First-principles data

When a cerium-for-tantalum substitution (Ce_{Ta}) (site 1 of 2) in triclinic BiO4Ta (1 out of 4) is calculated with r²SCAN-L, the net spin magnetic moment per cell is 0.985 μ_B and the largest single-site spin moment (m_max) is 0.160 μ_B.

When a neutral vacant oxygen site (Va_{O}) in orthorhombic ClHMnO (Cmc2_1, No. 36) (32 atoms per supercell) is calculated with BEEF-vdW, the net spin magnetic moment per cell is 0.001 μ_B and the largest single-site spin moment (m_max) is 4.499 μ_B.

When a cobalt-for-copper substitution (Co_{Cu}) in stannite CdCu2S4Sn (1 out of 8) is calculated with N12, the net spin magnetic moment per cell is 2.074 μ_B and the largest single-site spin moment (m_max) is 1.778 μ_B.

We ran DFT-PBEsol on a neutral vacant germanium site (Va_{Ge}) (site 2 of 7) in monoclinic Ge7Si (Pm, No. 6) (32 atoms per supercell) (remark: doubtful) and found that its net spin magnetic moment per cell is 0.466 μ_B and its largest single-site spin moment (m_max) is 0.092 μ_B.

We ran DFT (LDA) on a mercury-for-sodium substitution (Hg_{Na}) in monoclinic As2Cs2Li3Na (Pm, No. 6) (1 out of 4) (remark: doubtful) and found that its net spin magnetic moment per cell is 0.000 μ_B and its largest single-site spin moment (m_max) is 0.000 μ_B.

When Cd substituting for Li (3-fold site) in Li2O (Pnma) (1 in 32) is calculated with MGGAC, the net spin magnetic moment per cell is 1 μ_B and the largest single-site spin moment (m_max) is 0.283 μ_B.

When a zinc-for-gallium substitution (Zn_{Ga}) in trigonal GaIn3Se4 (P3m1, No. 156) (1 out of 4) is calculated with r²SCAN+D3(BJ) (remark: doubtful: the moment doesn't fit the electron count, so bands are partly filled on this k-mesh), the net spin magnetic moment per cell is 0.556 μ_B and the largest single-site spin moment (m_max) is 0.038 μ_B.

We ran r²SCAN+rVV10 on a neutral vacant niobium site (Va_{Nb}) (8-fold site) in tetragonal FeNb4Ta3 (P4/mmm, No. 123) (32 atoms per supercell) (remark: doubtful) and found that its net spin magnetic moment per cell is 3.058 μ_B.

We ran DFT-r2SCAN on a tin-for-antimony substitution (Sn_{Sb}) (next to 4 Al) in rhombohedral Al3InP2Sb2 (R3m, No. 160) (1 out of 8) (remark: doubtful: the moment doesn't fit the electron count, so bands are partly filled on this k-mesh) and found that its net spin magnetic moment per cell is 0.556 μ_B and its largest single-site spin moment (m_max) is 0.096 μ_B.

When a neutral vacant bismuth site (Va_{Bi}) in tetragonal BiGa2Sb (P-4m2, No. 115) (32 atoms per supercell) is calculated with DFT (LDA) (remark: doubtful), the net spin magnetic moment per cell is 0.001 μ_B and the largest single-site spin moment (m_max) is 0.000 μ_B.

We ran DFT-r2SCAN on a selenium-for-aluminum substitution (Se_{Al}) in CaTi2O4-type Al2MgO4 (1 out of 12) and found that its net spin magnetic moment per cell is 1 μ_B.

When a neutral Cd vacancy (next to 1 S and 3 Te) in MgCd3STe3 (R3m) (32-atom cell) is calculated with DFT (LDA) (remark: doubtful), the net spin magnetic moment per cell is 0.116 μ_B and the largest single-site spin moment (m_max) is 0.018 μ_B.